Computed values

GaAuPdSn (P3m1, no. 156) by DFT (PBE) -> calculated band gap 0.00 eV
rock-salt NaF (Fm-3m), at 1.5 GPa by r2SCAN+rVV10 -> calculated band gap 7.55 eV; vs observed: NaF (NaCl structure, Fm-3m) at ambient pressure: band gap = 11.6 eV